Computed values

At the RPBE on rescaled rev-vdW-DF2 geometries level, Ag in place of one W atom in the top plane of the W(100) surface (remark: the same calculation in rev-vdW-DF2 missed its lab check on pure metals) shows a substitution energy of Ag for W relative to bulk Ag and bulk W of -0.49 eV and a segregation energy relative to the equivalent site 4.6 Å below the surface (negative if this site is favored) of -3.15 eV. According to BEEF-vdW on rescaled rev-vdW-DF2 geometries, F in place of one Co atom 4.3 Å below the Co/Si-terminated CoSi(100) surface (remark: the same calculation in rev-vdW-DF2 missed its lab check on pure metals; the clean slab may be magnetic) has a formation energy of substitutional F on the Co site, with μ_F from gas-phase HF − ½ H₂ and μ_Co from ferromagnetic bulk Co of 3.98 eV.